Calculated properties

[revTPSS] InSc2Ni (#123): DOS within ~0.2 eV of E_F = 0.594 states/eV per atom, Fermi velocity averaged over the Fermi surface = 4.461 10⁵ m/s
[MGGAC] La2Te3 (Fddd): hole effective mass m_h* harmonically averaged over directions = 0.659 m₀
[r²SCAN] HfZr2Pt4Ge4 (#71), at 2 GPa: cell volume per atom = 17.0 Å³/atom
[SCAN+rVV10] C14H12F12I2N2 (#2), at 4 GPa (remark: doubtful): m_e* = 6.67 m₀
[SG4] Pt7Cu (#225): DOS within ~0.2 eV of E_F = 1.169 states/eV per atom
[HSE] Tl4MnSnF12 (R-3m), at 8 GPa: highest spin magnetic moment among all atomic sites = 2.834 Bohr magnetons
[optPBE-vdW] MnFe5Ni2 (#139) (remark: doubtful: it includes the strain energy of another functional's geometry): E_form = 0.11 eV per atom
[GGA-PBEsol] GaBiS2 (#15): E_form = -0.47 eV per atom
[HSE] Li4CuBr5 (R3m), +2% uniaxial strain along [11-20]: computed energy band gap = 3.33 eV
[MACE-MPA-0 (machine-learned potential)] AgTeS2 (Pmn21), at 3 GPa: cell volume per atom = 23.3 Å³/atom
[rev-vdW-DF2] Pt2Se3 (#166): E_form = -0.34 eV per atom
[GGA-PBEsol] scandium niobate (#88): cell volume per atom = 10.7 Å³/atom
[revTPSS] LiVPO5 (#39): net magnetization = 0.12 μB per atom
[GGA-PBEsol] ordered Ba0.5Sr0.5ZnSn (#164), -0.8% biaxial strain in the (0001) plane: computed energy band gap = 0.00 eV
[DFT-LDA] ordered ZnSe0.25Te0.5S0.25 (#8): computed min. direct gap = 0.658 eV
[rSCAN] Ir3Pt9Al4 (#38) (remark: doubtful: it includes the strain energy of another functional's geometry): E_form = -0.64 eV per atom
[GGA-PBEsol] TiCo6Ge6 (#191): DOS within ~0.4 eV of E_F = 0.769 states/eV per atom
[GGA-PBEsol] WSnSeS3, freestanding sheet, on the lattice of WReSeS3: E_vac − E_F = 5.36 eV
[GGA-PBEsol] MoAg4 (#139), on the lattice of MoPt4 (remark: doubtful): DOS within ~0.2 eV of E_F = 0.407 states/eV per atom
[vdW-DF3-opt2] Ta3O8 (#51): DOS within ~0.4 eV of E_F = 0.415 states/eV per atom
[GGA-PBEsol] CoInGe (P4/nmm): cell volume per atom = 16.2 Å³/atom
[HSE] In2Sc3GaN6 (#6): E_form = -0.96 eV per atom
[PBEsol+DMFT] MnCu2Zn (#123): largest persistent d-electron local moment in the paramagnet = 3.262 Bohr magnetons, maximum instantaneous local moment of a d shell = 3.459 Bohr magnetons
[MACE-MPA-0+D3(BJ) (machine-learned potential)] Ga3AlN3P (#46): cell volume per atom = 13.1 Å³/atom
[TM] AuPbBi (#216): DOS within ~0.2 eV of E_F = 0.393 states/eV per atom
[r²SCAN] niobium monocarbide (#194): E_form = -0.68 eV per atom; vs experiment: NbC (Fm-3m): formation enthalpy = -33.2 kcal/mol (298 K)
[r²SCAN] V2GaC (#194): cell volume per atom = 11.8 Å³/atom
[DFT-LDA] MnMoIr6 (#187), spins 120° spiral: net magnetization = 0.00 μB per atom
[PET-OMat-S (machine-learned potential)] NiPtCuAl5 (P4mm): G_VRH = 28.01 GPa, E_Hill = 77.80 GPa, elastic stiffness constant C11 = 138.6 GPa, elastic stiffness constant C12 = 100.1 GPa, elastic stiffness constant C13 = 105.3 GPa, elastic stiffness constant C33 = 153.9 GPa
[CHGNet 0.3.0 (machine-learned potential)] ordered Ge1.5Si1.5C (#25), -3.6% uniaxial strain along [001] (remark: doubtful: it relaxed to a cell whose proportions differ from the given one's by over 8%): energy relative to the unstrained structure = 4.832 meV per atom, uniaxial normal stress (compression negative) = -2.602 GPa
[r²SCAN] Y2WMoGe2C (#8), +3% uniaxial strain along [001] (remark: doubtful: the average over energy may be far from the value at the Fermi level itself, and can even change the other way): DOS within ~0.2 eV of E_F = 0.255 states/eV per atom
[MS1] Fe4PtPd3 (#123): DOS within ~0.2 eV of E_F = 0.620 states/eV per atom, DOS spin polarization near E_F = -53.94 %, highest spin magnetic moment among all atomic sites = 3.189 Bohr magnetons